Computed values

niobium molybdenum sulfide NbMoS4 (space group Pm, no. 6) by PBE+D3(BJ) → ⟨d⟩ from the Nb site to its 6 NNs 2.445 Å
hafnium niobium oxide HfNbO4 (space group Pc, no. 7) by DFT-PBE → ⟨d⟩ from the Nb site to its 6 NNs 2.107 Å
C5 N1 Nb6 (space group C2/m, no. 12) by DFT (LDA) → ⟨d⟩ from the Nb site to its 6 NNs 2.209 Å
NaLiNbO2 (space group Cm) by DFT-PBE → ⟨d⟩ from the Nb site to its 6 NNs 2.211 Å